DFT results

With optB88-vdW//rev-vdW-DF2, we obtain for the reaction O2* → 2 O* on Ru(0001) precovered with 5.9 C2H5 per nm² (1.02 nm² cell) (remark: the same calculation in rev-vdW-DF2 missed its lab check on clean surfaces' barriers; any barrier to entering the layer is left out; no saddle was found on the path) a highest energy on the proposed pathway, relative to the vapor-phase reactant of -2.00 eV. With RPBE//rev-vdW-DF2, we obtain for the reaction SiHF3* → SiF3* + H* on Mo(111) (remark: it probably has a faster way to split; no saddle was found on the path; the top lies below the separated reactants or products) a highest energy on the proposed pathway, relative to the vapor-phase reactant of 0.06 eV.